DFT results

We ran LDA (VWN) on MnTe2 [P63/mmc, #194] (remark: not the ground state) and found that its total magnetic moment per atom is 0.97 μ_B/atom. When Bi2CrInO6 [R3] is calculated with DFT (PBEsol), the total magnetic moment per atom is 0.30 μ_B/atom.